Simulation summary

According to ωB97M-V/C-PCM//B3LYP-D4, the reaction HF + SiH(OSiH$_3$)$_3$ → SiHF(OSiH$_3$)$_2$ + SiH$_3$(OH) in aqueous solution (undissociated solutes at 1 mol L⁻¹ in pure water, no explicit solvent molecules) (remark: checked against only a few measurements) has a Gibbs free energy of reaction at 25 °C of -24.7 kJ/mol.

At the r2SCAN on HSE06 geometries level, Fe on Ga's site next to a vacancy of N in wurtzite GaN (space group P63mc) (charge +2, spin 2, about Cs symmetry, nucleus: Ga with 4 N at 1.92 to 1.95 Å, 3.24 Å from the atom with the most spin) (remark: the sign means little, as η is near 1) shows a ⁶⁹Ga quadrupolar coupling constant C$_Q$ of 6.40 MHz.

According to PBEsol on r2SCAN geometries, Zn diffusion by exchange with a vacancy in NiAl (space group Pm$\bar{3}$m) (Al-substitutional, in a pair with V_Al, rich limits at Δμ$_i$ = 0 or zero vacancy formation energy, whichever is reached first, without other compounds) (remark: the same calculation in r2SCAN missed its lab check; an upper bound; diffusion in real samples may be far faster) has a diffusion activation energy at the equilibrium vacancy concentration under Ni-rich conditions of 2.87 eV and a diffusion activation energy at the equilibrium vacancy concentration under Al-rich conditions of 3.99 eV.

According to r2SCAN+rVV10, the reaction [C5H7O2]* + Mo(cht)(CO)3 → [C5H7O2]Mo(cht)(CO)2* + CO (Mo(cht)(CO)3 = tricarbonyl(cycloheptatriene)molybdenum) at a full inhibitor layer of acetylacetone (enol) (bound by Hacac + OH* → C5H7O2* + H2O; 3.6 per nm²), less one molecule per cell, on amorphous Al2O3 with 7.2 OH per nm² (1.11 nm² cell) (remark: not checked against measurements; a lower path may exist; one patch of a glass that a learned potential made; the slab has a lower form; the top may be a constrained point on the way into the layer) has a ΔE$_{TS}$ (vs. separated reactants) of 2.03 eV.

According to r2SCAN-D4//ωB97X-D3(BJ), the gas-phase dissociative ionization e⁻ + Ru(chd)(CO)2 → Ru(CO)2⁺ + chd + 2 e⁻ (chd: 1,3-cyclohexadiene) (remark: not checked against measurements) has a thermodynamic threshold (T = 0 K) of 10.42 eV.

According to DFT (r2SCAN), an interstitial vanadium atom in zinc blende SiGe (space group F$\bar{4}$3m) (ordered-alloy cell, spin magnetization 4 μB with defect charge +1 and 3 μB with defect charge 0, defect charge 0 taken in a metastable atomic arrangement) (remark: a lower electronic state was found; such values missed their lab check) has a ΔE$_{rel}$ at q = +1, initial geometry q = 0 of 0.06 eV, a S (q = +1, from the q = 0 geometry) of 3.0, an effective phonon energy ħΩ in charge state +1, along the +1/0 configuration coordinate of 19 meV, a ΔE$_{rel}$ at q = 0, initial geometry q = +1 of 0.04 eV, a S (q = 0, from the q = +1 geometry) of 2.2 and an effective phonon energy ħΩ in charge state 0, along the +1/0 configuration coordinate of 17 meV.

At the a collision-limit estimate on ωB97M-V//PBE0-D3(BJ) level, the gas-phase reaction NiMe2(tmeda) → NiMe2 + tmeda (tmeda: tetramethylethylenediamine) (remark: not checked against measurements; unsure, as CCSD(T) disagrees; a ground state's spin is unsure) shows a maximum possible log10 k∞ at 200 °C, k∞ in s⁻¹ of 2.3, a maximum possible log10 k∞ at 300 °C, k∞ in s⁻¹ of 5.6 and a maximum possible log10 k∞ at 400 °C, k∞ in s⁻¹ of 7.8.

At the harmonic transition-state theory on RPBE//rev-vdW-DF2 level, CCN* → C2* + N* on the Si-terminated TaSi$_2$(10$\bar{1}$2) surface (remark: the surface itself rearranges) shows a log10(k$_f$/s⁻¹) at 200 °C of 0.3, a log10(k$_f$/s⁻¹) at 300 °C of 2.5, a log10(k$_f$/s⁻¹) at 400 °C of 4.0 and a log10 of the reverse rate coefficient in s⁻¹ per surface site at 300 °C, for unit coverages of the reacting species of 0.0.